crystal; space group; system; method; remark; result; experimental value
O1 Zn1; P4_2/mnm; at 6 GPa; PBEsol; -; calculated bandgap energy 0.77 eV; O1 Zn1 (wurtzite, P63mc) at ambient pressure: band gap = 3.2 eV
cubic BaSnO3; Pm-3m; +2.4% biaxial strain in the (110) plane, other dimensions held; PET-OMAD-S (machine-learned potential); without LO-TO splitting; ω_max(Γ) 557 cm⁻¹; BaSnO3 (cubic perovskite, Pm-3m): highest zone-centre phonon = 723 cm⁻¹ (single crystal, LO3 mode, flux-grown, far-IR spectroscopy)
Ni; -; under biaxial strain of +1.5% in the (111) plane, other dimensions fixed; MEAM (force field); -; "strain energy 6.680 meV/atom; mean in-plane stress σ∥ (positive = tensile) 6.265 GPa"; -
Cd2 Sb2 Sr1; P-3m1; biaxial ε∥ = +0.75%, (10-10) plane; PET-OMat-S (machine-learned potential); -; "strain energy 0.707 meV/atom; mean in-plane stress σ∥ (positive = tensile) 0.483 GPa"; -
Br1 La3 Se4; C2/m; -; SevenNet-l3i5 (machine-learned potential); -; enthalpy of formation -1.93 eV/atom; -
Ga2 Mo1; P6_3/mmc; -; vdW-DF; doubtful: it includes the strain energy of another functional's geometry; enthalpy of formation 0.45 eV/atom; -
MgScLuO4; I4mm; -; LDA; -; volume 10.7 Å3/atom; -
Mn4ZnO8; C2/m; -; PBE; -; "d_min(O–first shell) 1.912 Å; maximum first-shell O–neighbour separation r_max 2.195 Å"; -